Relaxed structures from a DFT study of interstitial O near the interface of amorphous HfO2 on amorphous In2O3

They can include metastable forms and reference structures, such as a clean host or a free molecule. Learned potentials proposed many of the starting structures, and made any amorphous part.

A periodic cell (Hf40In52O159, charge +1, net moment 1 μB), relaxed in r2SCAN:
251
Lattice="11 0 0 0 11 0 0 0 26.2338" pbc="T T T"
O 10.872 9.48 0.005
O 9.515 7.14 0.237
Hf 7.714 8.126 0.179
O 5.843 9.464 0.249
Hf 5.603 5.448 0.29
O 10.956 4.57 0.433
In 1.801 5.674 0.512
O 3.901 6.41 0.5
In 9.818 0.227 0.615
O 1.05 0.806 0.585
O 7.707 0.902 0.744
O 2.696 3.661 0.98
O 2.781 9.637 1.125
In 4.324 8.265 1.34
In 5.708 0.338 1.379
In 0.749 2.887 1.413
O 3.761 1.257 1.583
O 6.516 7.149 1.601
O 8.66 9.377 1.616
O 9.896 1.97 1.906
In 10.684 8.289 1.881
In 7.904 2.832 2.035
O 5.551 4.572 2.071
O 1.44 7.169 2.071
In 2.122 0.117 2.454
O 6.076 1.999 2.657
In 4.167 3.044 2.684
O 0.981 4.684 2.912
O 0.231 10.096 3.095
O 8.137 4.632 3.202
O 5.597 10.146 3.205
O 1.357 1.911 3.306
O 4.282 7.4 3.318
In 7.499 9.205 3.276
In 6.239 5.994 3.438
In 10.112 5.287 3.55
O 9.704 7.342 3.557
In 2.365 6.381 3.739
In 10.294 1.403 3.938
O 8.249 1.906 4.082
O 3.492 4.495 4.152
O 6.833 7.696 4.468
O 2.755 10.539 4.507
In 6.301 0.925 4.567
O 4.325 1.996 4.658
In 1.564 3.57 4.665
O 10.402 3.401 4.805
In 4.336 8.978 4.805
O 7.824 10.399 4.943
In 0.908 9.579 5.045
O 2.331 7.992 5.175
In 8.187 3.641 5.318
O 6.341 5.078 5.419
In 8.609 7.371 5.481
O 1.263 5.569 5.557
O 10.769 0.417 5.715
O 9.215 5.46 5.717
In 4.777 3.712 5.812
O 9.91 8.908 6.001
In 3.221 0.849 6.155
O 6.688 2.414 6.2
O 5.115 10.691 6.186
O 1.84 2.542 6.453
In 8.934 10.685 6.638
O 4.585 7.921 6.67
O 0.095 8.456 6.781
In 10.771 4.844 6.964
In 2.563 6.75 6.958
O 4.101 5.181 7.225
O 7.541 7.76 7.221
In 5.921 6.309 7.252
O 4.221 2.337 7.477
O 9.716 3.051 7.529
In 0.348 1.563 7.573
O 1.927 10.93 7.691
In 6.011 1.375 7.873
In 5.684 9.332 7.903
O 1.52 4.992 8.141
O 7.395 10.76 8.085
O 10.121 0.043 8.382
In 2.968 3.62 8.522
O 10.048 6.184 8.524
O 7.23 5.129 8.643
O 1.776 7.666 8.656
In 0.48 9.319 8.739
O 4.72 10.963 9.035
In 8.214 7.142 9.14
O 5.902 7.652 9.15
In 8.666 3.496 9.332
O 1.488 2.202 9.4
O 6.637 2.362 9.616
In 2.699 0.404 9.66
O 9.588 8.793 9.687
In 0.897 6.061 9.8
In 8.639 10.77 9.986
O 10.335 4.548 10.074
O 4.007 4.225 10.181
In 6.005 4.435 10.237
O 1.397 10.033 10.535
O 9.376 1.837 10.612
O 6.712 9.984 10.838
In 5.618 0.788 10.882
In 0.337 2.908 11.086
O 7.903 7.306 11.218
In 5.663 7.996 11.206
O 7.815 4.246 11.311
O 3.545 7.423 11.292
O 3.651 1.164 11.365
O 1.65 4.745 11.504
O 0.483 7.176 11.483
O 5.73 5.891 11.757
In 9.689 8.256 11.827
In 3.655 5.422 12.002
In 2.002 8.614 11.952
O 9.074 10.295 12.038
In 8.295 2.584 12.43
O 6.766 1.177 12.513
O 0.978 1.62 12.739
O 10.236 3.693 12.829
In 7.669 5.842 12.766
In 0.217 5.527 12.969
In 3.051 2.245 13.061
O 4.458 3.715 13.12
O 5.835 8.695 13.203
In 7.231 10.249 13.238
In 10.521 0.011 13.319
O 0.211 9.056 13.31
O 9.496 6.79 13.416
O 3.149 9.12 13.594
O 9.295 1.588 14.011
O 7.217 3.531 14.158
O 1.593 3.978 14.207
O 3.98 6.11 14.171
O 3.665 1.04 14.623
Hf 0.139 2.674 14.61
O 6.705 6.06 14.592
O 0.788 6.473 14.748
Hf 4.543 8.124 14.749
O 8.756 9.329 14.668
Hf 5.402 4.352 14.816
In 2.265 10.466 14.882
O 6.909 0.385 15.149
O 0.514 0.572 15.136
Hf 10.453 8.064 15.143
Hf 2.435 5.542 15.533
Hf 7.948 2.238 15.603
O 9.699 3.681 15.622
O 1.216 8.852 15.733
O 3.591 3.885 15.924
O 6.204 8.47 15.853
O 3.89 9.78 16.11
Hf 4.945 0.654 16.207
O 5.911 2.64 16.248
O 9.238 6.569 16.267
O 3.357 7.21 16.347
Hf 7.161 6.865 16.457
Hf 8.089 10.106 16.486
O 9.147 0.867 16.584
O 0.896 2.476 16.597
O 5.706 5.386 16.717
O 10.058 9.408 16.893
Hf 9.414 4.769 17.276
Hf 0.093 0.788 17.403
O 1.736 5.085 17.37
Hf 2.276 8.538 17.405
O 8.056 3.264 17.452
O 6.27 10.758 17.486
O 3.671 1.206 17.63
Hf 2.575 3.151 17.648
O 7.854 8.396 17.767
O 1.538 10.445 17.859
Hf 6.256 4.01 18.002
O 0.657 7.509 18.131
O 7.667 5.638 18.242
O 4.405 3.482 18.546
O 10.611 4.471 18.787
Hf 9.916 8.64 18.804
O 8.491 10.404 18.814
O 1.496 1.697 18.945
O 10.082 1.576 19.041
Hf 6.579 9.693 19.122
O 3.165 9.067 19.212
Hf 2.929 0.177 19.367
Hf 1.208 5.845 19.37
O 5.844 7.853 19.36
O 2.133 3.912 19.635
O 3.148 6.295 19.557
O 9.077 7.198 19.896
O 4.967 10.733 19.903
Hf 0.238 2.944 20.131
O 6.151 4.474 20.079
Hf 7.158 6.413 20.2
O 10.511 9.907 20.241
Hf 8.943 0.612 20.427
Hf 4.096 3.684 20.516
Hf 4.035 7.686 20.502
O 7.206 1.805 20.587
O 0.527 7.421 20.655
O 3.675 1.719 20.768
O 7.189 10.249 21.053
O 0.286 4.915 21.186
O 1.932 10.765 21.204
O 9.578 2.5 21.345
O 8.434 5.143 21.286
Hf 5.621 0.787 21.526
O 5.487 6.649 21.491
Hf 0.859 9.104 21.719
Hf 7.458 3.496 21.823
Hf 9.911 6.534 21.829
O 1.087 2.471 21.991
O 3.194 4.726 21.979
O 7.806 7.604 21.977
O 2.804 8.072 22.043
O 5.375 2.86 22.143
O 9.328 0.127 22.372
O 10.024 8.528 22.629
O 4.258 10.934 22.725
Hf 2.458 1.057 22.821
Hf 8.053 9.559 22.872
Hf 1.319 4.442 23.017
O 6.466 4.781 23.193
O 0.661 6.461 23.211
Hf 10.227 1.791 23.287
Hf 6.488 6.803 23.35
O 6.788 0.327 23.516
O 8.209 2.79 23.52
Hf 4.448 4.387 23.599
O 6.165 8.833 23.627
O 0.802 0.602 23.825
O 2.994 2.814 23.806
O 1.174 9.041 23.809
O 9.222 6.278 23.878
O 10.761 3.656 24.015
O 4.566 6.424 23.952
Hf 2.638 7.306 23.993
O 2.496 5.221 24.514
Hf 5.03 10.302 24.519
Hf 10.483 7.869 24.665
O 8.591 9.012 24.784
O 3.127 0.408 24.866
O 3.543 8.893 24.927
O 9.346 1.128 25.024
Hf 7.419 1.775 25.091
In 9.392 4.751 25.318
O 6.899 6.549 25.383
O 4.984 3.85 25.487
O 5.475 1.117 25.577
O 1.294 7.387 25.601
Hf 1.784 10.059 25.566
In 3.531 2.229 25.86
O 7.811 3.628 26.203

A periodic cell (Hf40In52O159, charge +2), relaxed in r2SCAN:
251
Lattice="11 0 0 0 11 0 0 0 26.2338" pbc="T T T"
O 10.834 9.508 0.001
Hf 7.679 8.111 0.216
Hf 5.69 5.429 0.299
O 9.494 7.132 0.257
O 5.809 9.421 0.302
O 1.013 0.86 0.531
O 10.986 4.607 0.587
In 1.863 5.641 0.587
O 3.956 6.332 0.601
In 9.753 0.239 0.658
O 7.665 0.956 0.816
O 2.743 3.633 0.985
O 2.647 9.755 1.067
In 4.107 8.312 1.206
In 0.754 2.843 1.342
In 5.733 0.297 1.458
O 3.812 1.25 1.582
O 6.617 7.021 1.655
O 8.634 9.349 1.658
O 9.873 1.986 1.889
O 6.01 4.263 1.853
O 1.469 7.308 1.949
In 10.676 8.37 1.89
In 7.862 2.846 2.08
In 2.106 0.183 2.459
In 4.289 3.058 2.612
O 6.063 1.894 2.905
O 1.288 4.908 3.014
O 0.212 10.204 3.117
O 1.354 2.01 3.23
O 8.357 4.59 3.217
O 4.026 7.861 3.242
In 7.452 9.009 3.309
O 5.716 10.161 3.298
In 6.573 5.758 3.438
O 4.46 5.06 3.493
In 10.284 5.298 3.649
O 10.078 7.409 3.709
In 2.253 6.737 3.789
In 10.364 1.442 3.914
O 8.351 1.916 4.168
O 7.165 7.43 4.507
O 2.69 10.697 4.516
In 6.573 0.785 4.633
O 3.733 2.607 4.646
O 10.562 3.442 4.749
In 1.738 3.64 4.704
O 3.665 5.31 4.673
In 4.247 9.179 4.829
O 8.011 10.202 4.951
In 0.827 9.699 5.132
O 2.246 8.163 5.382
In 8.359 3.599 5.487
O 6.542 4.986 5.515
O 1.319 5.623 5.642
In 8.995 7.516 5.613
O 10.71 0.49 5.736
O 9.341 5.502 5.722
In 4.895 3.787 5.947
In 3.154 1.006 6.132
O 6.643 2.377 6.129
O 5.108 10.888 6.076
O 10.418 8.85 6.517
O 1.752 2.658 6.58
O 4.705 8.022 6.595
In 9.03 10.48 6.7
In 2.697 6.727 7.003
In 10.844 4.909 7.053
In 6.096 6.406 7.108
O 7.676 7.899 7.209
O 9.616 3.111 7.417
O 4.287 5.264 7.392
O 4.216 2.37 7.471
In 0.285 1.591 7.585
O 1.884 10.911 7.567
In 6.007 1.353 7.81
In 5.762 9.339 7.912
O 7.414 10.764 8.056
O 1.635 5.041 8.198
O 10.13 0.073 8.435
O 10.138 6.379 8.447
In 2.943 3.562 8.608
O 7.319 5.166 8.61
O 1.712 7.675 8.585
In 0.37 9.236 8.599
O 4.712 10.942 8.937
In 8.28 7.152 9.128
O 5.963 7.634 9.109
In 8.675 3.499 9.326
O 1.494 2.118 9.42
O 6.622 2.392 9.533
In 2.663 0.288 9.56
O 9.558 8.838 9.715
In 0.815 6.039 9.808
O 10.471 4.337 9.945
In 8.641 10.799 10.018
In 6.005 4.508 10.128
O 4.039 4.072 10.267
O 1.36 9.938 10.412
O 9.31 1.821 10.62
In 5.61 0.828 10.773
O 6.661 10 10.809
In 0.339 2.846 11.122
O 7.892 7.306 11.218
O 3.52 7.413 11.233
In 5.652 7.989 11.157
O 3.637 0.993 11.294
O 7.797 4.268 11.28
O 1.646 4.757 11.53
O 0.436 7.159 11.493
O 5.699 5.892 11.722
In 9.663 8.275 11.841
In 1.958 8.614 11.894
In 3.638 5.398 11.991
O 8.982 10.294 12.081
In 8.257 2.599 12.414
O 6.678 1.228 12.468
O 1.059 1.707 12.798
O 10.198 3.696 12.835
In 7.639 5.843 12.754
In 3.131 2.138 12.938
In 0.21 5.525 12.994
O 4.396 3.703 13.153
O 5.773 8.681 13.17
In 7.089 10.284 13.174
O 0.175 9.039 13.323
O 9.468 6.783 13.44
O 3.08 9.063 13.578
In 10.204 10.831 13.668
O 9.245 1.624 14.018
O 7.176 3.512 14.163
O 3.96 6.111 14.178
O 1.468 4.118 14.29
O 3.667 1.005 14.586
Hf 0.138 2.678 14.572
O 6.678 6.039 14.588
O 8.752 9.39 14.642
Hf 4.501 8.118 14.736
Hf 5.365 4.334 14.823
O 0.79 6.545 14.768
In 2.221 10.469 14.811
O 6.87 0.373 15.13
O 0.488 0.577 15.167
Hf 10.406 7.993 15.155
Hf 2.412 5.549 15.549
Hf 7.921 2.24 15.615
O 9.662 3.647 15.644
O 6.199 8.467 15.809
O 1.144 8.901 15.757
O 3.554 3.882 15.934
O 3.833 9.782 16.091
Hf 4.905 0.651 16.202
O 5.877 2.632 16.256
O 9.186 6.531 16.262
O 3.324 7.243 16.347
Hf 7.119 6.843 16.46
Hf 8.031 10.09 16.489
O 9.129 0.825 16.57
O 0.891 2.496 16.591
O 5.667 5.375 16.725
O 9.985 9.291 16.874
Hf 9.38 4.741 17.287
Hf 0.082 0.841 17.416
O 1.725 5.102 17.394
Hf 2.266 8.574 17.413
O 8.022 3.24 17.479
O 6.235 10.749 17.481
O 3.627 1.193 17.626
Hf 2.553 3.166 17.657
O 7.792 8.387 17.76
O 1.461 10.449 17.903
Hf 6.226 4 18.015
O 0.655 7.523 18.143
O 7.634 5.629 18.25
O 4.386 3.451 18.564
O 10.593 4.479 18.796
Hf 9.916 8.636 18.833
O 8.482 10.392 18.806
O 10.051 1.599 19.043
O 1.474 1.718 18.956
Hf 6.559 9.703 19.134
O 3.161 9.095 19.204
Hf 2.908 0.196 19.384
Hf 1.196 5.852 19.374
O 5.824 7.868 19.375
O 3.127 6.323 19.565
O 2.118 3.926 19.651
O 9.043 7.215 19.904
O 4.957 10.754 19.917
Hf 0.215 2.96 20.147
O 6.122 4.479 20.088
Hf 7.134 6.413 20.208
O 10.484 9.919 20.267
Hf 8.935 0.607 20.436
Hf 4.077 3.679 20.531
Hf 4.011 7.712 20.511
O 7.196 1.803 20.594
O 0.489 7.44 20.653
O 3.632 1.719 20.807
O 7.189 10.245 21.059
O 0.265 4.919 21.204
O 1.9 10.771 21.213
O 8.425 5.146 21.279
O 9.571 2.495 21.36
O 5.457 6.668 21.49
Hf 5.625 0.785 21.557
Hf 0.832 9.114 21.741
Hf 7.442 3.5 21.823
Hf 9.893 6.536 21.842
O 1.063 2.48 22.011
O 3.18 4.739 21.979
O 7.794 7.597 22.007
O 5.363 2.859 22.149
O 2.78 8.103 22.054
O 9.319 0.13 22.389
O 10.004 8.532 22.651
O 4.237 10.909 22.724
Hf 2.463 1.077 22.805
Hf 8.036 9.57 22.893
Hf 1.322 4.431 23.033
O 6.451 4.807 23.172
O 0.708 6.477 23.163
Hf 10.201 1.801 23.309
Hf 6.438 6.828 23.347
O 6.75 0.332 23.502
O 8.193 2.759 23.498
Hf 4.437 4.409 23.6
O 6.135 8.849 23.636
O 0.804 0.605 23.843
O 2.99 2.83 23.799
O 1.147 9.038 23.841
O 9.298 6.268 23.903
O 4.53 6.453 23.956
Hf 2.605 7.313 24.001
O 10.78 3.649 24.086
O 2.502 5.215 24.527
Hf 5.015 10.315 24.53
Hf 10.447 7.895 24.695
O 3.146 0.448 24.838
O 8.551 9.003 24.807
O 9.301 1.092 25.034
O 3.497 8.893 25.003
Hf 7.414 1.823 25.117
In 9.466 4.803 25.408
O 6.904 6.555 25.362
O 5.035 3.843 25.452
Hf 1.705 10.196 25.51
O 5.499 1.086 25.611
O 1.224 7.261 25.586
In 3.594 2.238 25.848
O 7.911 3.611 26.155

A periodic cell (Hf40In52O159, charge +2), relaxed in r2SCAN:
251
Lattice="11 0 0 0 11 0 0 0 26.2338" pbc="T T T"
O 9.53 7.077 0.208
Hf 7.685 8.054 0.226
Hf 5.826 5.291 0.296
O 10.954 4.476 0.438
In 1.868 5.525 0.407
O 5.795 9.314 0.383
O 4.045 6.192 0.454
In 9.758 0.163 0.626
O 0.976 0.79 0.604
O 7.672 0.925 0.711
O 2.689 3.536 0.992
In 4.032 8.113 1.15
O 2.682 9.646 1.079
In 0.691 2.805 1.448
In 5.783 0.211 1.463
O 3.855 1.167 1.647
O 6.812 6.778 1.568
O 8.65 9.371 1.6
In 10.791 8.131 1.774
In 7.862 2.851 1.911
O 1.661 7.092 1.94
O 9.784 1.847 2.052
O 5.653 4.408 2.097
In 2.15 0.067 2.472
In 4.203 2.987 2.683
O 6.232 1.899 2.791
O 0.947 4.584 2.905
O 0.263 10.001 3.025
O 4.334 7.391 3.202
O 1.351 1.813 3.303
O 8.153 4.3 3.393
In 6.217 5.967 3.446
In 7.753 9.206 3.413
O 5.863 10.176 3.448
O 9.91 7.193 3.482
In 10.079 5.131 3.595
In 2.365 6.263 3.69
In 10.349 1.15 3.973
O 3.484 4.462 4.095
O 6.971 7.627 4.421
O 2.772 10.431 4.529
In 1.544 3.47 4.643
In 6.146 0.975 4.671
O 4.221 2.008 4.664
O 10.351 3.155 4.743
In 4.353 8.914 4.713
O 8.337 1.082 4.893
In 0.804 9.368 4.956
O 9.053 9.39 5.04
O 2.326 7.882 5.095
O 6.236 5.163 5.403
In 8.333 3.419 5.476
O 1.274 5.413 5.527
In 8.78 7.361 5.508
O 9.238 5.361 5.728
O 10.973 0.191 5.755
In 4.719 3.775 5.804
In 3.152 0.803 6.17
O 6.574 2.564 6.184
O 5.162 10.807 6.24
O 10.973 7.705 6.285
O 1.786 2.496 6.453
In 8.917 10.789 6.533
O 4.582 8.02 6.627
In 2.538 6.776 6.94
In 10.799 4.863 7.026
In 5.941 6.384 7.15
O 4.098 5.256 7.241
O 7.547 7.808 7.18
O 9.645 3.039 7.439
O 4.157 2.372 7.455
O 10.281 8.007 7.502
In 0.346 1.539 7.599
O 1.93 10.909 7.797
In 5.967 1.44 7.866
In 5.659 9.407 7.917
O 7.396 10.832 8.005
O 1.558 5.11 8.126
O 10.132 6.729 8.236
O 10.101 0.023 8.33
In 2.97 3.68 8.533
O 7.282 5.248 8.631
O 1.779 7.765 8.642
In 0.519 9.412 8.864
O 4.709 0.036 9.049
O 5.875 7.732 9.147
In 8.106 7.297 9.158
In 8.651 3.553 9.31
O 1.482 2.263 9.381
O 6.622 2.454 9.579
In 2.702 0.484 9.727
O 10.417 4.582 9.746
In 0.934 6.14 9.814
O 9.566 8.889 9.772
In 8.613 10.838 9.974
O 4.014 4.289 10.179
In 6.013 4.545 10.197
O 9.357 1.892 10.565
O 1.386 10.136 10.646
O 6.703 10.058 10.787
In 5.624 0.872 10.883
In 0.296 3.051 11.021
O 7.865 7.375 11.235
In 5.624 8.07 11.218
O 7.831 4.322 11.276
O 3.507 7.476 11.288
O 3.668 1.255 11.388
O 1.63 4.835 11.482
O 0.433 7.244 11.469
O 5.717 5.958 11.744
In 9.64 8.331 11.871
In 3.651 5.475 12.004
In 1.971 8.646 12.009
O 9.042 10.383 12.056
In 8.289 2.655 12.41
O 6.767 1.248 12.511
O 0.959 1.728 12.683
O 10.212 3.776 12.784
In 7.649 5.885 12.773
In 0.199 5.596 12.98
In 3.024 2.318 13.079
O 4.443 3.775 13.114
In 10.572 0.112 13.218
O 5.812 8.787 13.197
O 0.173 9.118 13.315
In 7.228 10.322 13.26
O 9.47 6.839 13.423
O 3.135 9.174 13.613
O 9.29 1.651 13.983
O 7.212 3.616 14.136
O 1.573 4.04 14.186
O 3.957 6.165 14.161
O 3.648 1.1 14.627
Hf 0.115 2.732 14.591
O 6.664 6.139 14.581
O 0.776 6.54 14.744
O 8.709 9.338 14.69
Hf 5.383 4.411 14.81
Hf 4.535 8.176 14.756
In 2.254 10.526 14.901
O 6.894 0.441 15.146
O 0.5 0.631 15.082
Hf 10.425 8.13 15.15
Hf 2.417 5.593 15.524
Hf 7.935 2.297 15.576
O 9.684 3.744 15.599
O 1.195 8.908 15.725
O 3.568 3.934 15.911
O 6.182 8.528 15.867
O 3.883 9.831 16.109
Hf 4.932 0.699 16.205
O 5.896 2.696 16.223
O 9.224 6.621 16.267
O 3.339 7.258 16.34
Hf 7.146 6.919 16.451
Hf 8.071 10.162 16.487
O 9.127 0.927 16.564
O 0.872 2.509 16.578
O 5.688 5.436 16.707
O 10.052 9.492 16.9
Hf 9.397 4.815 17.264
Hf 0.061 0.82 17.387
O 8.041 3.31 17.427
O 1.705 5.12 17.355
Hf 2.241 8.57 17.396
O 6.257 10.81 17.49
O 3.657 1.247 17.628
Hf 2.552 3.185 17.631
O 7.853 8.442 17.76
O 1.526 10.488 17.835
Hf 6.236 4.047 17.98
O 0.622 7.539 18.109
O 7.646 5.676 18.229
O 4.383 3.522 18.527
O 10.588 4.486 18.774
Hf 9.889 8.671 18.793
O 8.47 10.441 18.819
O 1.472 1.726 18.931
O 10.059 1.588 19.04
Hf 6.563 9.723 19.116
O 3.134 9.104 19.194
Hf 2.904 0.208 19.349
Hf 1.186 5.863 19.346
O 5.828 7.882 19.329
O 3.117 6.331 19.528
O 2.114 3.934 19.621
O 9.048 7.232 19.893
O 4.943 10.749 19.9
Hf 0.213 2.959 20.116
O 6.143 4.476 20.067
Hf 7.138 6.43 20.182
O 10.489 9.926 20.241
Hf 8.929 0.621 20.44
Hf 4.085 3.695 20.501
Hf 4.011 7.72 20.464
O 7.189 1.809 20.601
O 0.503 7.434 20.629
O 3.659 1.731 20.768
O 7.166 10.257 21.066
O 0.262 4.916 21.169
O 1.912 10.781 21.197
O 8.421 5.151 21.255
O 9.562 2.503 21.355
O 5.452 6.662 21.433
Hf 5.599 0.796 21.516
Hf 0.838 9.113 21.696
Hf 7.438 3.515 21.813
Hf 9.895 6.534 21.802
O 1.064 2.466 21.984
O 3.174 4.711 21.968
O 7.776 7.602 21.985
O 2.784 8.109 22.015
O 5.361 2.865 22.141
O 9.309 0.126 22.393
O 10.007 8.526 22.616
O 4.252 10.939 22.745
Hf 2.443 1.064 22.809
Hf 8.047 9.541 22.881
Hf 1.304 4.427 22.979
O 6.436 4.808 23.166
O 0.691 6.463 23.153
Hf 10.206 1.795 23.294
Hf 6.392 6.832 23.308
O 6.779 0.338 23.543
O 8.182 2.809 23.529
Hf 4.428 4.372 23.597
O 6.126 8.86 23.612
O 0.787 0.601 23.845
O 2.994 2.793 23.799
O 4.479 6.435 23.848
O 1.154 9.036 23.802
O 9.269 6.257 23.855
Hf 2.585 7.292 23.945
O 10.753 3.657 24.004
O 2.48 5.182 24.505
Hf 4.983 10.271 24.53
Hf 10.46 7.849 24.644
O 8.559 8.968 24.791
O 3.107 0.403 24.863
O 9.315 1.152 25.049
Hf 7.364 1.729 25.027
O 3.501 8.854 24.98
In 9.418 4.768 25.312
O 6.848 6.582 25.305
O 5.05 3.741 25.438
Hf 1.705 10.109 25.518
O 5.463 1.001 25.638
O 1.257 7.295 25.581
In 3.58 2.18 25.868
O 7.735 3.756 26.201
O 10.844 9.438 26.217

A periodic cell (Hf40In52O159, charge +2), relaxed in r2SCAN:
251
Lattice="11 0 0 0 11 0 0 0 26.2338" pbc="T T T"
Hf 7.708 8.128 0.173
Hf 5.624 5.441 0.299
O 9.521 7.148 0.252
O 5.849 9.464 0.25
O 10.975 4.567 0.406
In 1.825 5.657 0.467
O 3.916 6.404 0.492
In 9.822 0.233 0.617
O 1.055 0.823 0.572
O 7.715 0.906 0.74
O 2.691 3.662 0.994
O 2.762 9.622 1.124
In 4.327 8.267 1.318
In 5.722 0.345 1.378
In 0.734 2.895 1.413
O 3.771 1.261 1.572
O 6.527 7.137 1.595
O 8.666 9.374 1.609
O 9.887 1.974 1.909
In 10.68 8.293 1.856
In 7.903 2.855 2.04
O 5.55 4.568 2.081
O 1.415 7.124 2.061
In 2.134 0.144 2.426
O 6.082 2.003 2.657
In 4.168 3.041 2.691
O 0.931 4.709 2.923
O 0.232 10.111 3.022
O 8.146 4.668 3.195
O 5.618 10.162 3.208
O 1.345 1.925 3.303
O 4.28 7.406 3.299
In 7.51 9.216 3.269
In 6.244 5.992 3.44
In 10.095 5.351 3.619
In 2.378 6.379 3.739
O 9.791 7.458 3.679
In 10.275 1.414 3.942
O 8.235 1.926 4.089
O 3.461 4.49 4.152
O 6.831 7.703 4.448
O 2.767 10.539 4.468
In 6.307 0.918 4.571
O 4.323 1.992 4.653
In 1.538 3.582 4.674
O 10.385 3.407 4.806
In 4.342 8.968 4.8
In 0.922 9.582 4.931
O 7.871 10.384 4.944
O 2.334 7.985 5.16
In 8.165 3.651 5.336
O 6.315 5.073 5.419
O 1.218 5.583 5.55
In 8.583 7.42 5.512
O 10.726 0.343 5.675
O 9.172 5.484 5.699
In 4.76 3.699 5.816
In 3.222 0.834 6.144
O 6.672 2.409 6.2
O 5.12 10.673 6.167
O 1.829 2.511 6.422
O 0.179 8.626 6.65
O 4.537 7.911 6.678
O 9.742 8.658 6.734
In 8.944 10.65 6.665
In 10.719 4.901 6.986
In 2.539 6.751 6.96
O 4.071 5.17 7.221
O 7.409 7.806 7.201
In 5.878 6.298 7.267
O 4.205 2.33 7.481
O 9.7 3.069 7.509
In 0.349 1.573 7.561
O 1.941 10.929 7.684
In 6.011 1.381 7.881
In 5.688 9.323 7.882
O 1.502 4.99 8.128
O 7.402 10.773 8.103
O 10.149 0.077 8.393
O 10.048 6.301 8.446
In 2.959 3.628 8.534
O 7.24 5.148 8.628
O 1.751 7.648 8.683
In 0.501 9.338 8.72
O 4.74 10.962 9.035
In 8.242 7.191 9.079
O 5.872 7.659 9.162
In 8.678 3.5 9.338
O 1.502 2.194 9.391
In 2.717 0.407 9.643
O 6.637 2.383 9.617
O 9.612 8.835 9.701
In 0.787 6.032 9.776
In 8.656 10.792 9.994
O 10.383 4.438 10.096
O 4.024 4.237 10.174
In 6.021 4.46 10.223
O 1.418 10.036 10.522
O 9.353 1.821 10.628
In 5.621 0.811 10.878
O 6.712 10.003 10.878
In 0.35 2.868 11.097
O 7.909 7.311 11.181
In 5.678 8.01 11.2
O 7.821 4.261 11.316
O 3.548 7.431 11.279
O 3.653 1.171 11.358
O 1.661 4.732 11.515
O 0.473 7.159 11.476
O 5.724 5.904 11.759
In 9.688 8.262 11.813
In 1.983 8.607 11.933
In 3.65 5.414 11.985
O 9.067 10.296 12.052
In 8.301 2.592 12.435
O 6.757 1.195 12.523
In 7.668 5.863 12.748
O 0.982 1.604 12.754
O 10.237 3.683 12.856
In 0.223 5.515 12.956
In 3.058 2.24 13.056
O 4.458 3.714 13.117
O 5.826 8.686 13.208
In 7.22 10.251 13.226
O 0.208 9.045 13.306
In 10.505 10.993 13.347
O 9.494 6.787 13.406
O 3.12 9.088 13.597
O 9.292 1.581 14.019
O 7.213 3.509 14.168
O 1.591 3.977 14.216
O 3.979 6.104 14.169
O 3.675 1.026 14.614
Hf 0.14 2.667 14.611
O 6.715 6.038 14.585
O 0.792 6.474 14.736
Hf 4.526 8.108 14.74
O 8.746 9.314 14.657
Hf 5.402 4.337 14.814
In 2.264 10.466 14.871
O 6.914 0.369 15.146
O 0.518 0.567 15.149
Hf 10.421 8.026 15.123
Hf 2.432 5.528 15.527
Hf 7.953 2.221 15.612
O 9.694 3.659 15.632
O 1.183 8.858 15.742
O 6.193 8.446 15.842
O 3.595 3.877 15.922
O 3.874 9.769 16.111
Hf 4.948 0.649 16.207
O 9.229 6.536 16.25
O 5.911 2.622 16.253
O 3.337 7.211 16.336
Hf 7.16 6.843 16.454
Hf 8.091 10.092 16.477
O 9.163 0.838 16.586
O 0.904 2.486 16.6
O 5.706 5.371 16.715
O 10.045 9.315 16.875
Hf 9.411 4.751 17.284
Hf 0.108 0.813 17.413
O 1.745 5.082 17.37
Hf 2.293 8.543 17.415
O 8.058 3.243 17.464
O 6.277 10.744 17.479
O 3.668 1.194 17.625
Hf 2.584 3.153 17.653
O 7.844 8.386 17.743
O 1.516 10.436 17.869
Hf 6.26 3.997 18.006
O 0.68 7.506 18.133
O 7.669 5.627 18.24
O 4.413 3.465 18.549
O 10.62 4.473 18.788
Hf 9.953 8.627 18.83
O 8.517 10.381 18.808
O 1.503 1.7 18.947
O 10.085 1.586 19.041
Hf 6.594 9.689 19.12
O 3.182 9.075 19.204
Hf 2.939 0.181 19.373
Hf 1.22 5.843 19.367
O 5.856 7.853 19.355
O 3.156 6.307 19.547
O 2.144 3.915 19.637
O 9.073 7.204 19.891
O 4.981 10.733 19.9
Hf 0.243 2.949 20.137
O 6.154 4.471 20.08
Hf 7.161 6.407 20.202
O 10.524 9.918 20.251
Hf 8.952 0.608 20.426
Hf 4.106 3.68 20.52
Hf 4.045 7.691 20.498
O 7.216 1.804 20.586
O 0.515 7.434 20.639
O 3.683 1.715 20.77
O 7.205 10.249 21.048
O 0.296 4.92 21.186
O 1.942 10.765 21.203
O 9.586 2.499 21.348
O 8.445 5.141 21.28
Hf 5.635 0.786 21.527
O 5.492 6.653 21.483
Hf 0.867 9.109 21.723
Hf 7.468 3.494 21.824
Hf 9.915 6.535 21.832
O 1.097 2.473 21.988
O 3.205 4.729 21.977
O 7.813 7.598 21.979
O 2.805 8.077 22.033
O 5.383 2.857 22.145
O 9.334 0.129 22.373
O 10.029 8.53 22.63
O 4.266 10.933 22.722
Hf 2.47 1.061 22.818
Hf 8.061 9.56 22.872
Hf 1.33 4.441 23.011
O 6.471 4.787 23.186
O 0.678 6.469 23.2
Hf 10.237 1.789 23.288
Hf 6.486 6.809 23.349
O 6.796 0.332 23.512
O 8.219 2.802 23.527
Hf 4.458 4.39 23.598
O 6.171 8.839 23.625
O 0.813 0.599 23.821
O 2.998 2.82 23.804
O 1.181 9.042 23.807
O 9.242 6.279 23.884
O 4.564 6.431 23.935
O 10.771 3.657 24.007
Hf 2.643 7.313 23.984
O 2.502 5.225 24.514
Hf 5.036 10.309 24.516
Hf 10.486 7.874 24.666
O 8.596 9.009 24.781
O 3.137 0.415 24.864
O 3.548 8.898 24.927
O 9.354 1.135 25.025
Hf 7.424 1.777 25.091
In 9.393 4.739 25.308
O 6.905 6.548 25.375
O 4.985 3.854 25.488
O 5.482 1.119 25.575
O 1.299 7.387 25.6
Hf 1.786 10.069 25.554
In 3.533 2.237 25.859
O 7.804 3.64 26.207
O 10.875 9.49 26.223
